formula	case	method	remark	result
Ru(0001) with a terrace F density of 8.9 per nm²	etch step *RuF3 + *F → RuF4(g) (the Ru is an adatom, and takes F from the terrace), 1.01 nm^2 surface supercell	rev-vdW-DF2//r2SCAN+rVV10	not checked against measurements; the open-shell product is less sure	ΔE$_{rxn}$ including desorption of the products 2.76 eV
the reaction CCHCHCHO* + O* → CCHCCHO* + OH* on Mo(321)	-	optB88-vdW//rev-vdW-DF2	not checked against measurements	reaction energy at infinite separation of the adsorbed species 0.30 eV
dehydrated amorphous SiO$_2$ with 1.4 free OH groups per nm² and strained, exposed Si atoms	reaction SiH3Me → SiH2Me* + H* (opening one of the surface's Si-O bonds; SiH3Me = methylsilane), simulation cell cross-section 1.45 nm²	HSE06-D3(BJ)//r2SCAN+rVV10	not checked against measurements; one patch of a glass that a learned potential made; the slab has a lower form	reaction energy to the adsorbed products, relative to the separated reactants -1.90 eV
clean (111) facet of Cu	reaction C3H7Cl2Si* → C3H7* + Cl2Si* at a full inhibitor layer of trichloro(propyl)silane (bound by Si(nPr)Cl3 → SiC3H7Cl2* + Cl*; 2.0 per nm²), simulation cell cross-section 1.48 nm²	RPBE//r2SCAN+rVV10	r2SCAN+rVV10 missed its lab check on layers' densities and losses; the products may lie far above their lowest places	heat of reaction at the DFT energy level (ΔE), to adsorbed products 1.70 eV
the reaction CH3CH* → CH3* + CH* on Rh(111)	-	optB88-vdW//rev-vdW-DF2	not checked against measurements	reaction energy at infinite separation of the adsorbed species -0.11 eV
pristine (100) surface of TiN	reaction Mo(PhEt)2 → C16H19Mo* + H* (by C-H scission, on the surface's metal atoms; Mo(PhEt)2 = bis(ethylbenzene)molybdenum) at a full inhibitor layer of trimethoxy(propyl)silane (bound by Si(nPr)(OMe)3 → SiC5H13O2* + CH3O*; 1.7 per nm²), less one molecule per cell,, simulation cell cross-section 1.78 nm²	rev-vdW-DF2//r2SCAN+rVV10	not checked against measurements; its electronic state is in doubt	reaction energy to the adsorbed products, relative to the separated reactants -0.91 eV